First-principles data

* BaScHfSbS6 [Pc, monoclinic]: HSEsol theoretical band gap 2.13 eV
* InSi8P [R3m, rhombohedral]: DFT-HSE06 volume 21.1 Å³ per atom
* Al5Se8 [P-4, tetragonal]: r2SCAN+rVV10 density 3.96 g/cm³, energy above competing phases 92 meV/atom, cohesive energy 3.97 eV/atom, states at Fermi level 0.42 per eV per atom
* HfO [P-62m]: DFT-HSE06 theoretical band gap 0.15 eV
* MgCu2HgSn2 [P-4m2, tetragonal]: DFT-r2SCAN formation energy -0.04 eV per atom
* AgHgCdInS4 [Pc]: r2SCAN+rVV10 volume 24.8 Å³ per atom
* C49-TiSi2: r2SCAN+rVV10 net magnetic moment 0.00 μB per atom
* NaPb2LaSnSe5 (120) [P1, triclinic]: DFT-r2SCAN surface energy 0.28 J/m²
* Co2CrRh3S8 [R-3m]: r2SCAN+rVV10 shear modulus 50 GPa, Young's modulus 129 GPa
* K2SiN2 [I-42d]: DFT-r2SCAN formation energy -0.51 eV per atom
* K2Li2Ba4Ag4Po3Te9 [Pmm2, orthorhombic], wavelength: 633, thickness: 10: PBEsol, for the best-conducting or the mean polarisation energy of the lowest plasmon for the best-conducting or the mean polarisation 1.87 eV
* chalcopyrite ZnSiAs2: DFT-r2SCAN volume 21.5 Å³ per atom